First-principles data

Mo2NbTaC2 (#156); GGA-PBEsol; intrinsic resistivity at 300 K: 12.3 μΩ·cm
AlTi5 (#65); GGA-PBEsol (remark: doubtful); intrinsic resistivity at 300 K: 93.2 μΩ·cm
ZnCuRhHf (#119); GGA-PBEsol; intrinsic resistivity at 300 K: 56.4 μΩ·cm
Zn2AuYGe (#107); GGA-PBEsol; intrinsic resistivity at 300 K: 23.5 μΩ·cm
Sr2Ag2Al (Immm); r²SCAN; intrinsic resistivity at 300 K: 29.0 μΩ·cm
PtLaGe (#109); GGA-PBEsol; intrinsic resistivity at 300 K: 138.0 μΩ·cm
SrCuSn (P63/mmc); GGA-PBEsol; intrinsic resistivity at 300 K: 45.8 μΩ·cm
CoMo4P (#97); r²SCAN; intrinsic resistivity at 300 K: 137.1 μΩ·cm
AlInGaZr (#47); r²SCAN; intrinsic resistivity at 300 K: 21.8 μΩ·cm
La4N3 (I4/mmm); r²SCAN; intrinsic resistivity at 300 K: 39.3 μΩ·cm
RuW7 (#12); r²SCAN; intrinsic resistivity at 300 K: 25.7 μΩ·cm
Ga2AuMgBa (#44); GGA-PBEsol; intrinsic resistivity at 300 K: 29.2 μΩ·cm
Ti2Nb3 (R-3m); r²SCAN (remark: doubtful); intrinsic resistivity at 300 K: 67.9 μΩ·cm
Mg2YSi2 (#12); GGA-PBEsol; intrinsic resistivity at 300 K: 17.7 μΩ·cm
Ru2Ta2CN (#6); GGA-PBEsol; intrinsic resistivity at 300 K: 111.6 μΩ·cm
Nb4TaC2N3 (P-6m2); GGA-PBEsol; intrinsic resistivity at 300 K: 28.2 μΩ·cm